Computed values

- Mn2CoSn (No. 216), under biaxial strain of -1% in the (111) plane: WC density of electronic states g(E) within roughly 0.2 eV on either side of the Fermi level 1.360 states/eV per atom, mean carrier speed at the Fermi energy 2.073 10⁵ m/s